First-principles data

Y4PtSe3 (#65) by DFT (r2SCAN) => volume 24.5 Å³/atom
Cu3(PO4)F3 (#146) by r²SCAN+U => mean Bader basin volume (Cu) 12.1 Å³, mean Bader basin volume (P) 2.7 Å³, mean Bader basin volume (O) 15.1 Å³, mean Bader basin volume (F) 15.0 Å³
BaAu4Bi2 (I4/mmm) by r²SCAN+rVV10 => volume 24.9 Å³/atom
Ca2Ir2In3Ge (#8) by DFT (r2SCAN) => formation energy -0.57 eV/atom
CaCoP (#129) by r²SCAN+rVV10 => interband ε2 (0.5 eV) 42, interband ε2 (0.75 eV) 43, interband ε2 (1 eV) 34, interband ε2 (1.25 eV) 20, interband ε2 (1.5 eV) 13, interband ε2 (2 eV) 12
Bi2PtIrO8 (#10) by DFT (r2SCAN) => states at the Fermi level per eV per atom of its element (Bi 6s) 0.14, states at the Fermi level per eV per atom of its element (Bi 6p) 0.031, states at the Fermi level per eV per atom of its element (Pt 5d) 0.16, states at the Fermi level per eV per atom of its element (Ir 5d) 0.30, states at the Fermi level per eV per atom of its element (O 2p) 0.14
Na3GaBr4 (#65) by r²SCAN+rVV10 => mean Bader basin volume (Na) 9.7 Å³, mean Bader basin volume (Ga) 23.0 Å³, mean Bader basin volume (Br) 40.9 Å³
Li2TlCrF6 (#15) by r²SCAN+U => volume 13.0 Å³/atom
potassium tetrachlorogallate (#62) by hybrid DFT (HSE06) => calculated least direct gap 6.03 eV, calculated band gap with spin-orbit coupling 6.02 eV
LaScCu2 (R-3m) by DFT (r2SCAN) => formation energy -0.15 eV/atom
tungsten ditelluride (#187) by r²SCAN+rVV10 shifted to the HSE06 gap => refractive index at 589 nm (across c) 4.92, refractive index at 589 nm (along c) 3.64
CaMg5(CO3)(PO4)3(OH) (P-1) by r²SCAN+rVV10 => shear modulus 59.9 GPa, Young's modulus 149 GPa, Poisson ratio 0.24, density 3.06 g/cm³, hydrostatic bulk modulus 93.9 GPa, universal anisotropy index 0.23 [experimental value: density 3.016 g/cm³ (heneuite, measured specific gravity)]
Li2Tl2PuS4 (C2/m) by DFT (r2SCAN) => formation energy -1.26 eV/atom
Nb4AuAlC2 (#187) by DFT (r2SCAN) => states at Fermi level with spin-orbit coupling 0.37 per eV per atom
TiVCo2 (#123) by DFT (r2SCAN) => plasma frequency 3.68 eV, rms Fermi velocity 2.93 ×10⁵ m/s, resistivity times mean free path 12.3 ×10⁻¹⁶ Ω m², lowest plasma frequency 3.63 eV, highest plasma frequency 3.71 eV, resistivity times mean free path along best axis 12.2 ×10⁻¹⁶ Ω m²
YRh2Al3 (#191) by DFT (r2SCAN) => absorption of a small sphere in water (400 to 700 nm) 25 μm²/μm³, absorption of a small sphere in water (700 to 1350 nm) 6.7 μm²/μm³
Cu2Ag3Au3 (Immm) by DFT (r2SCAN) => shear modulus 30.7 GPa, Young's modulus 85.5 GPa, Poisson ratio 0.39, density 13.6 g/cm³, hydrostatic bulk modulus 132 GPa, universal anisotropy index 1.9
YMg2Al9 (#166) by DFT (r2SCAN) => absorption of a small sphere in water (400 to 700 nm) 7.1 μm²/μm³, absorption of a small sphere in water (700 to 1350 nm) 2.2 μm²/μm³
Ti2NbO6 (#162) by hybrid DFT (HSE06) => calculated band gap 1.09 eV
K2Pm2ZrS6 (C2/m) by r²SCAN+rVV10 => formation energy -2.05 eV/atom
LiCa2PuS4 (P2/m) by DFT (r2SCAN) => electron mass (along b) 6.2 m_e, electron mass (at 3° from [101]) 29 m_e
Zr4RhZn (#123) by DFT (r2SCAN) => states at the Fermi level per eV per atom of its element (Zr 4d) 0.64, states at the Fermi level per eV per atom of its element (Rh 4d) 0.57, states at the Fermi level per eV per atom of its element (Zn 3d) 0.012
LaY15O24 (#5) by DFT (r2SCAN) => electron density of states mass 0.59 m_e, effective density of conduction states at 300 K 1.1e+19 per cm³, distance to the next conduction band 0.53 eV, hole mass 5.8 m_e, hole density of states mass 8.3 m_e, effective density of valence states at 300 K 6e+20 per cm³
VW6Mo (#123) by DFT (r2SCAN) => formation energy -0.06 eV/atom